CrTa5 (space group C2/m), under uniaxial strain of +1% in the [001] direction | DFT (PBEsol) | lowest Γ-point phonon frequency excluding acoustic modes (imaginary reported as negative): 101.6 cm^-1
AlGaSc3N5 (space group R3m), under uniaxial strain of -3% in the [0001] direction | r2SCAN meta-GGA | static εr: 11